Formula & Theory & Remark & lg(k′/s⁻¹) at 200 °C and 100 Pa coreactant partial pressure, pseudo-first-order & lg(k′/s⁻¹) at 300 °C and 100 Pa coreactant partial pressure, pseudo-first-order & lg(k′/s⁻¹) at 400 °C and 100 Pa coreactant partial pressure, pseudo-first-order \\
\hline
gas-phase reaction Ge(NEt2)4 + H2O → Ge(NEt2)3(OH) + HNEt2 & transition-state theory on PBE0-D3(BJ) & not checked against measurements; the barrier from the reactants' complex may be much higher & -7.5 & -5.9 & -4.8 \\
gas-phase reaction TeF2 + H2O → TeF(OH) + HF & transition-state theory on PBE0-D3(BJ) & not checked against measurements; the barrier from the reactants' complex may be much higher & 1.1 & 1.3 & 1.5 \\